Simulation summary

With r2SCAN+rVV10//rev-vdW-DF2, we obtain for the reaction SiBr4* → SiBr3* + Br* on Mo(110) (remark: the same calculation in rev-vdW-DF2 missed its lab check; it probably has a faster way to split; no saddle, as the path falls straight to the products; a reactant or product has no intact minimum; further bonds break past the saddle) an energy of the highest point on the proposed path relative to the gas-phase reactant of -4.34 eV.